DFT-r2SCAN predicts that the Pd_In defect in CuAu-type copper indium disulfide (1 out of 8) (remark: doubtful: the moment doesn't fit the electron count, so bands are partly filled on this k-mesh) has a M_tot per cell of 1.889 μ_B and a highest spin moment of any atom of 0.638 μ_B.